a-SiO2 with 1.4 free OH/nm², ligand transfer O* + PCl3 → O-PCl2* + Cl*, which hands Cl to a top Si atom (originally bonded to 4 O), 1.45 nm² surface cell | rev-vdW-DF2//r2SCAN+rVV10 (remark: not checked against measurements; one patch of a glass that a learned potential made; the site is in a strained three-membered ring; the surface is metastable, as it has a lower form) | activation barrier (from the adsorbed state): 1.38 eV | transition-state energy (relative to the separated reactants): 0.95 eV | reverse barrier: 2.22 eV | overall barrier (largest rise from any state to a later one): 1.38 eV
otherwise Cl-covered Si(001)-2×1, reaction PH2C(CH3)3(g) → PHC(CH3)3* + H* (dissociative adsorption) at the two atoms of one dimer (bare Si and bare Si), 2.36 nm² cell | HSE06-D3(BJ)//r2SCAN+rVV10 (remark: r2SCAN+rVV10 missed its lab check on barriers) | activation barrier (from the adsorbed state): 1.03 eV | transition-state energy (relative to the separated reactants): -1.24 eV | reverse barrier: 1.22 eV